At the RPBE level, an intact Si–O bond close to the interface between amorphous SiO$_2$ and the amorphous InGaZnO$_4$ beneath it (model 2) (0.8 Å into the amorphous SiO2 from interface 2, total charge 0, reaction: Si-O + H2O → Si-OH + H-O) (remark: one path at one site in one model; an end point may not be fully relaxed; not checked against measurements) shows an energy of the reaction-path starting point relative to the neutral site and H$_2$O at infinite separation of 0.66 eV.

At the HSE06 level, normal In-O bond near the interface of a-Al$_2$O$_3$ on a-InGaZnO$_4$ (3.3 Å into the amorphous InGaZnO4 from interface 2, total charge 0, reaction: In-O + H2O → In-OH + H-O) (remark: one path at one site in one model; may include a change elsewhere in the stack; not checked against measurements) shows an energy of the reaction-path starting point relative to the neutral site and H$_2$O at infinite separation of -0.04 eV and a relative energy of the transition state (zero: separated neutral site and H$_2$O gas molecule) of 0.46 eV.

At the r2SCAN level, normal In-O bond near the interface of a-Al$_2$O$_3$ on a-In$_3$GaZn$_2$O$_8$ (3.3 Å into the amorphous In3GaZn2O8 from interface 2, total charge 0, reaction: In-O + H2O → In-OH + H-O) (remark: one path at one site in one model; an end point may not be fully relaxed; not checked against measurements) shows an energy of the reaction-path starting point relative to the neutral site and H$_2$O at infinite separation of 0.25 eV, a relative energy of the transition state (zero: separated neutral site and H$_2$O gas molecule) of 0.62 eV and a final-state energy on the reaction path, measured from the unreacted neutral site and isolated H$_2$O of -0.09 eV.

According to r2SCAN, a regular Si-N bond near the interface of nitrided SiO2 on Si(001) (1.5 Å into the amorphous SiO2 from interface 1, total charge 0, reaction: Si-N + H2O → Si-OH + H-N) (remark: one path at one site in one model; not checked against measurements) has an energy of the reaction-path starting point relative to the neutral site and H$_2$O at infinite separation of 0.54 eV, a relative energy of the transition state (zero: separated neutral site and H$_2$O gas molecule) of 1.71 eV and a final-state energy on the reaction path, measured from the unreacted neutral site and isolated H$_2$O of 0.74 eV.

At the HISS level, a regular Si-O bond near the interface of amorphous HfO2 on amorphous SiO2 (1.3 Å into the amorphous SiO2 from interface 1, total charge 0, reaction: Si-O + H2O → Si-OH + H-O) (remark: one path at one site in one model; not checked against measurements) shows an energy of the reaction-path starting point relative to the neutral site and H$_2$O at infinite separation of -0.36 eV, a relative energy of the transition state (zero: separated neutral site and H$_2$O gas molecule) of 3.58 eV and a final-state energy on the reaction path, measured from the unreacted neutral site and isolated H$_2$O of 2.55 eV.

According to r²SCAN+rVV10, an O vacancy near the interface of Si4O5N2 on Si(001) (0.3 Å into the amorphous Si4O5N2 from interface 1, total charge 0, reaction: Si-Si + H2O → Si-OH + H-Si) (remark: one path at one site in one model; an end point may not be fully relaxed; the path dips below its start; not checked against measurements) has an energy of the reaction-path starting point relative to the neutral site and H$_2$O at infinite separation of 0.85 eV.

According to r2SCAN, a regular Hf-O bond near the interface of HfO2/nitrided SiO2 on Si(001) (1.1 Å into the amorphous SiO2 from interface 2, the first interface of SiO2 with HfO2, total charge 0, reaction: Hf-O + H2O → Hf-OH + H-O) (remark: one path at one site in one model; not checked against measurements) has an energy of the reaction-path starting point relative to the neutral site and H$_2$O at infinite separation of -0.39 eV.

At the HISS level, a regular Si-N bond near the interface of nitrided SiO2 on 4H-SiC(11-20) (0.8 Å into the 4H-SiC from interface 1, total charge 0, reaction: among the atoms of Si-N + H2O, a step that breaks Si-O and O-H and forms Si-O, Si-O and N-H) (remark: one path at one site in one model; not checked against measurements) shows an energy of the reaction-path starting point relative to the neutral site and H$_2$O at infinite separation of 0.20 eV and a final-state energy on the reaction path, measured from the unreacted neutral site and isolated H$_2$O of 0.76 eV.

According to RPBE, an O vacancy near the interface of SiO$_2$ on Si$_{0.75}$Ge$_{0.25}$(001) at the in-plane lattice constant of Si (0.9 Å into the Si0.75Ge0.25 from interface 1, total charge 0, reaction: Si-Si + H2O → Si-OH + H-Si) (remark: one path at one site in one model; not checked against measurements) has an energy of the reaction-path starting point relative to the neutral site and H$_2$O at infinite separation of 0.42 eV, a relative energy of the transition state (zero: separated neutral site and H$_2$O gas molecule) of 1.50 eV and a final-state energy on the reaction path, measured from the unreacted neutral site and isolated H$_2$O of 0.08 eV.

According to r2SCAN, a regular Si-Si bond near the SiO$_2$/Si$_{0.5}$Ge$_{0.5}$(001) interface with Si$_{0.5}$Ge$_{0.5}$ strained to Si (1.6 Å into the Si0.5Ge0.5 from interface 1, total charge 0, reaction: among the atoms of Si-Si + H2O, a step that breaks Si-Si and O-H and forms Si-O, Si-H and Si-O) (remark: one path at one site in one model; not checked against measurements) has an energy of the reaction-path starting point relative to the neutral site and H$_2$O at infinite separation of -0.28 eV and a final-state energy on the reaction path, measured from the unreacted neutral site and isolated H$_2$O of -0.01 eV.

At the RPBE level, a regular Al-O bond near the interface of Al2O3 on As-terminated In0.5Ga0.5As(001) (1.0 Å into the amorphous Al2O3 from interface 1, the upper As-terminated (001) face of In0.5Ga0.5As against Al2O3, total charge 0, reaction: Al-O + H2O → Al-OH + H-O) (remark: one path at one site in one model; the bonds that change differ from those named; the reactants have a lower arrangement; not checked against measurements) shows an energy of the reaction-path starting point relative to the neutral site and H$_2$O at infinite separation of 1.15 eV.

At the r²SCAN+rVV10 level, near-interfacial V_O in Si$_{0.75}$Ge$_{0.25}$(001)/SiO$_2$/HfO$_2$ (Si$_{0.75}$Ge$_{0.25}$ pseudomorphic to Si) (0.3 Å into the Si0.75Ge0.25 from interface 1, the upper (001) face of Si0.75Ge0.25 against SiO2, total charge 0, reaction: Si-Si + H2O → Si-OH + H-Si) (remark: one path at one site in one model; not checked against measurements) shows an energy of the reaction-path starting point relative to the neutral site and H$_2$O at infinite separation of -1.84 eV, a relative energy of the transition state (zero: separated neutral site and H$_2$O gas molecule) of 1.37 eV and a final-state energy on the reaction path, measured from the unreacted neutral site and isolated H$_2$O of -0.28 eV.

According to r²SCAN+rVV10, a regular Al-O bond near the interface of Al2O3 on GaN(0001) (1.6 Å into the amorphous Al2O3 from interface 1, the Ga face, (0001), of GaN against Al2O3, total charge 0, reaction: Al-O + H2O → Al-OH + H-O) (remark: one path at one site in one model; the bonds that change differ from those named; not checked against measurements) has an energy of the reaction-path starting point relative to the neutral site and H$_2$O at infinite separation of -0.16 eV and a final-state energy on the reaction path, measured from the unreacted neutral site and isolated H$_2$O of 0.36 eV.

According to RPBE, a regular Al-O bond near the interface of Al2O3 on Al0.25Ga0.75N(0001) (1.6 Å into the amorphous Al2O3 from interface 1, the Ga face, (0001), of Al0.25Ga0.75N against Al2O3, total charge 0, reaction: among the atoms of Al-O + H2O, a step that breaks Ga-O, O-Al, O-Al, Al-O and O-H and forms Ga-O, Al-O, O-H, O-Al, Al-O, Al-O and Al-O) (remark: one path at one site in one model; not checked against measurements) has an energy of the reaction-path starting point relative to the neutral site and H$_2$O at infinite separation of 2.40 eV and a final-state energy on the reaction path, measured from the unreacted neutral site and isolated H$_2$O of 1.73 eV.

According to r²SCAN+rVV10, normal Al-O bond near the interface of a-HfO$_2$ on a-Al$_2$O$_3$ (0.3 Å into the amorphous Al2O3 from interface 2, total charge 0, reaction: Al-O + H2O → Al-OH + H-O) (remark: one path at one site in one model; not checked against measurements) has an energy of the reaction-path starting point relative to the neutral site and H$_2$O at infinite separation of -0.28 eV, a relative energy of the transition state (zero: separated neutral site and H$_2$O gas molecule) of 0.63 eV and a final-state energy on the reaction path, measured from the unreacted neutral site and isolated H$_2$O of 0.55 eV.

According to HSE06, normal Ga-O bond near the interface of a-HfO$_2$ on a-InGa$_3$Zn$_2$O$_8$ (2.2 Å into the amorphous InGa3Zn2O8 from interface 1, total charge 0, reaction: Ga-O + H2O → Ga-OH + H-O) (remark: one path at one site in one model; an end point may not be fully relaxed; may include a change elsewhere in the stack; not checked against measurements) has an energy of the reaction-path starting point relative to the neutral site and H$_2$O at infinite separation of 0.03 eV, a relative energy of the transition state (zero: separated neutral site and H$_2$O gas molecule) of 0.58 eV and a final-state energy on the reaction path, measured from the unreacted neutral site and isolated H$_2$O of 0.07 eV.